First-principles data

HSE06 predicts that Mn_{In} in Cu3Au-type Ni₃In (substitution level 1/8) (remark: doubtful: the average over energy may be far from the value at the Fermi level itself, and can even change the other way) has a spin polarisation of the electronic states near the Fermi level of -15.53 %.
r2SCAN+rVV10 gives V_{Cr}⁰ in CrMn₅Fe₂ (I4/mmm, No. 139) (supercell of 32 atoms) (remark: doubtful) a spin polarisation of the electronic states near the Fermi level of -35.39 %, a net spin magnetization integrated over the cell of 79.41 Bohr magnetons and a maximum local spin moment of 3.625 Bohr magnetons.
BEEF-vdW gives a (110)-oriented slab of Ti₂VSn (slab thickness of about 12 Å, indexed in the ordered cell, Sn atoms nearest the surface replaced with Pb) a spin polarisation of the electronic states near the Fermi level of -20.79 % and a maximum local spin moment of 1.130 Bohr magnetons.
EV93 predicts that Asᵢ⁰ in ZnMnAsO (P4mm, No. 99) (supercell of 32 atoms) has a spin polarisation of the electronic states near the Fermi level of 14.94 %, a net spin magnetization integrated over the cell of 0.896 Bohr magnetons and a maximum local spin moment of 4.204 Bohr magnetons.
r2SCAN gives Ir_{Sn}⁰ in Sr₅IrSnN₂ (P4/mmm, No. 123) (supercell of 36 atoms) (remark: not the ground state) a spin polarisation of the electronic states near the Fermi level of -4.56 % and a maximum local spin moment of 0.782 Bohr magnetons.
PBEsol predicts that Cu_{Tl}⁰ in CuTl₂PbN₆O₁₂ (Fmmm, No. 69) (supercell of 44 atoms) (remark: doubtful: the average over energy may be far from the value at the Fermi level itself, and can even change the other way) has a spin polarisation of the electronic states near the Fermi level of -24.41 %.
PBEsol gives Zr_{Sc} in ScIrCoGa (F4̄3m, No. 216) (substitution level 1/8) (remark: doubtful) a spin polarisation of the electronic states near the Fermi level of 5.66 % and a net spin magnetization integrated over the cell of 0.483 Bohr magnetons.
HSE06 predicts that Ru_{Rh} (site 1 of 2) in Ti₂CrRh₂CoAl₂ (P4̄m2, No. 115) (substitution level 1/8) (remark: doubtful: the average over energy may be far from the value at the Fermi level itself, and can even change the other way) has a spin polarisation of the electronic states near the Fermi level of 87.15 %.
HSE06 predicts that the (001) surface of Ir₆CoGa₅ (Immm, No. 71) (6.4 Å slab) has a spin polarisation of the electronic states near the Fermi level of 3.00 %.
PBEsol predicts that a (101̄0)-oriented slab of Hf₆AgSb₂ (slab thickness of about 13 Å, indexed in the ordered cell, Hf atoms nearest the surface replaced with Ti) has a spin polarisation of the electronic states near the Fermi level of 11.67 %.
PBEsol predicts that Si substituting for Ge in GdNiAl4Ge2 (R-3m) (1 in 8) (remark: doubtful) has a spin polarisation of the electronic states near the Fermi level of -8.94 %.
LDA gives Co_{Al} in AlB₂ (P6/mmm, No. 191) (substitution level 1/18) a spin polarisation of the electronic states near the Fermi level of -9.98 % and a maximum local spin moment of 1.018 Bohr magnetons.
r2SCAN predicts that the (110) surface of Mn₂Fe₃Pd₃Ni₂ (P4mm, No. 99) (5.7 Å slab) (remark: not the ground state; doubtful) has a spin polarisation of the electronic states near the Fermi level of -45.42 %.
r2SCAN predicts that CrSnO₂ (P6₃/mmc, No. 194) has a spin polarisation of the electronic states near the Fermi level of 9.19 % and a maximum local spin moment of 2.628 Bohr magnetons.
LDA (VWN) gives the (111) surface of L12 TmPt₃ (4.7 Å slab) a spin polarisation of the electronic states near the Fermi level of -73.43 % and a maximum local spin moment of 1.470 Bohr magnetons.
PBEsol predicts that the (110) surface of Mg₁₃Mn (C2/m, No. 12) (14.2 Å slab) (remark: not the ground state; doubtful) has a spin polarisation of the electronic states near the Fermi level of -17.01 %.